Ge1 Se1, two-dimensional crystal, -1% biaxial strain in its plane by HSEsol → E_vac − E_CBM 3.21 eV